| crystal | case | functional | remark | result |
|---|---|---|---|---|
| freestanding (111)-oriented ZrO<sub>2</sub> thin film 5 cation layers thick, cut from the ferroelectric orthorhombic Pca2_1 phase | polar axis ∥ c, double-sided H<sub>2</sub>O adsorption at 2 per 46 Å² per face | LDA on r2SCAN+rVV10 geometries | not checked against measurements; it may have no barrier to the lower form; sensitive to the arrangement of H; only metastable | vacuum level at the polarization's positive face minus that at its negative face -1.16 eV |
| AlN(0001), with NH2 on three in four of the top Al atoms and NH3 on the rest | tris(acetylacetonato)ruthenium adsorbed, 1.00 nm² cell | rev-vdW-DF2//r2SCAN+rVV10 | not checked against measurements; crowded by its periodic images; the polar slab has an unscreened field | molecular adsorption energy (negative if bound) -0.75 eV |
| the gas-phase dissociative electron attachment e⁻ + GaOI → GaI + O⁻ | - | CCSD(T)//ωB97X-D3(BJ) | not checked against measurements | thermochemical threshold energy at 0 K 1.95 eV |
| aqueous cleavage of the Hf-O bond of Hf(OH)3-OTi(OH)3 (a cluster model of doped or mixed HfO2) by F⁻ | microsolvated by 3 extra waters, 1 mol/L etchant, metal binds the entering ligand first | ωB97M-V/SMD//B3LYP-D4 | this method missed its lab check; includes the metal's uptake of water; the metal may hold too few waters; forms with a further bridge, which can be much lower, were left out | electronic energy of the reactant complex relative to the separated reactants -141.2 kJ/mol; electronic energy of the first transition state relative to the separated reactants (Hf-F forms) -99.1 kJ/mol; electronic energy of the first intermediate relative to the separated reactants (with the bond whole and a new group other than water on the metal) -169.3 kJ/mol; electronic energy of the second transition state relative to the separated reactants (H transfer) -114.8 kJ/mol; electronic energy of the second intermediate relative to the separated reactants (with the bond whole and a new group other than water on the metal) -153.0 kJ/mol; electronic energy of the third transition state relative to the separated reactants (Hf-O breaks) -101.4 kJ/mol |